Computed values

* HfPt₆Sn in P4/mmm: r2SCAN 5d-projected local density of states at the Fermi level per eV per hafnium atom 0.023, 5d-projected local density of states at the Fermi level per eV per platinum atom 0.27, 5s-projected local density of states at the Fermi level per eV per tin atom 0.003, 5p-projected local density of states at the Fermi level per eV per tin atom 0.096
* ordered Hf₀.₅Zr₀.₅Mo₂ in F4̄3m: r2SCAN 5d-projected local density of states at the Fermi level per eV per hafnium atom 0.42, 4d-projected local density of states at the Fermi level per eV per zirconium atom 0.43, 4d-projected local density of states at the Fermi level per eV per molybdenum atom 0.41
* Sc₅ZnIn₄ in P4/mmm: r2SCAN 3d-projected local density of states at the Fermi level per eV per scandium atom 0.77, 3d-projected local density of states at the Fermi level per eV per zinc atom 0.011, 5s-projected local density of states at the Fermi level per eV per indium atom 0.021, 5p-projected local density of states at the Fermi level per eV per indium atom 0.15
* Sc₂Pd₃Si in P6₃/mmc: r2SCAN 3d-projected local density of states at the Fermi level per eV per scandium atom 0.67, 4d-projected local density of states at the Fermi level per eV per palladium atom 0.21, 3p-projected local density of states at the Fermi level per eV per silicon atom 0.39
* LaTiB₄ in P6/mmm: r2SCAN 5d-projected local density of states at the Fermi level per eV per lanthanum atom 0.71, 4f-projected local density of states at the Fermi level per eV per lanthanum atom 0.13, 3d-projected local density of states at the Fermi level per eV per titanium atom 0.49, 2p-projected local density of states at the Fermi level per eV per boron atom 0.099
* YMg₉Au₃ in C2/m: r2SCAN 4d-projected local density of states at the Fermi level per eV per yttrium atom 1.79, 5d-projected local density of states at the Fermi level per eV per gold atom 0.077
* Sc₃ZnO in P6₃/m: r2SCAN 3d-projected local density of states at the Fermi level per eV per scandium atom 0.44, 3d-projected local density of states at the Fermi level per eV per zinc atom 0.014, 2p-projected local density of states at the Fermi level per eV per oxygen atom 0.015
* ordered V₃In₀.₂₅Al₀.₇₅ in Pmmm: r2SCAN 3d-projected local density of states at the Fermi level per eV per vanadium atom 0.96, 5s-projected local density of states at the Fermi level per eV per indium atom 0.022, 5p-projected local density of states at the Fermi level per eV per indium atom 0.30, 3p-projected local density of states at the Fermi level per eV per aluminum atom 0.25
* VMnFe₂ in F4̄3m: r2SCAN 3d-projected local density of states at the Fermi level per eV per vanadium atom 0.51, 3d-projected local density of states at the Fermi level per eV per manganese atom 0.50, 3d-projected local density of states at the Fermi level per eV per iron atom 0.60
* La₁₁Co₄In₉ in P2/m: r2SCAN 5d-projected local density of states at the Fermi level per eV per lanthanum atom 0.66, 4f-projected local density of states at the Fermi level per eV per lanthanum atom 0.082, 3d-projected local density of states at the Fermi level per eV per cobalt atom 0.45, 5s-projected local density of states at the Fermi level per eV per indium atom 0.023, 5p-projected local density of states at the Fermi level per eV per indium atom 0.33
* YZr₂Pd₉ in P4/mmm: r2SCAN 4d-projected local density of states at the Fermi level per eV per yttrium atom 0.11, 4d-projected local density of states at the Fermi level per eV per zirconium atom 0.19, 4d-projected local density of states at the Fermi level per eV per palladium atom 0.021
* SrCa₂Pd in Cmcm: r2SCAN 4d-projected local density of states at the Fermi level per eV per strontium atom 0.57, 3d-projected local density of states at the Fermi level per eV per calcium atom 0.34, 4d-projected local density of states at the Fermi level per eV per palladium atom 0.065
* LaMg₁₅ in P6̄m2: r2SCAN 5d-projected local density of states at the Fermi level per eV per lanthanum atom 1.58, 4f-projected local density of states at the Fermi level per eV per lanthanum atom 0.074
* AgSBr₃ in P1̄: r²SCAN+rVV10 4d-projected local density of states at the Fermi level per eV per silver atom 0.38, 3p-projected local density of states at the Fermi level per eV per sulfur atom 0.13, 4p-projected local density of states at the Fermi level per eV per bromine atom 0.28
* LaIr₂SnAs in P4/nmm: r2SCAN 5d-projected local density of states at the Fermi level per eV per lanthanum atom 0.45, 4f-projected local density of states at the Fermi level per eV per lanthanum atom 0.060, 5d-projected local density of states at the Fermi level per eV per iridium atom 0.26, 5s-projected local density of states at the Fermi level per eV per tin atom 0.024, 5p-projected local density of states at the Fermi level per eV per tin atom 0.24, 4s-projected local density of states at the Fermi level per eV per arsenic atom 0.014
* Th₂RuSe in R3̄m: r²SCAN+rVV10 6d-projected local density of states at the Fermi level per eV per thorium atom 0.33, 5f-projected local density of states at the Fermi level per eV per thorium atom 0.084, 4d-projected local density of states at the Fermi level per eV per ruthenium atom 0.059, 4p-projected local density of states at the Fermi level per eV per selenium atom 0.026